First-principles data

formula	symmetry	functional	calculated band gap [eV]
bismuth indate	Pnma	HSE	3.7